First-principles data

DFT-r2SCAN run on tetragonal Na3SrO (P4/nmm, No. 129) finished: atomic volume = 28.6 A^3/atom
DFT-r2SCAN run on tetragonal Hf4NbN5 (I4/m, No. 87) finished: atomic volume = 11.4 A^3/atom
DFT-r2SCAN run on CaHgTi2O6 (Pmn21) finished: atomic volume = 11.4 A^3/atom
r²SCAN+rVV10 run on BeIn6As4Se4 (F-43m) finished: atomic volume = 26.8 A^3/atom
DFT-r2SCAN run on trigonal BiAlTeO6 (P-31c, No. 163) finished: atomic volume = 12.4 A^3/atom
HSE06+D3 run on hexagonal W13Mo12Se24S26 (P-6, No. 174) finished: atomic volume = 18.6 A^3/atom
r²SCAN+U run on KCr(TeO3)2 (R3) finished: atomic volume = 16.0 A^3/atom
rev-vdW-DF2 run on orthorhombic Na2N (Immm, No. 71) finished: atomic volume = 24.9 A^3/atom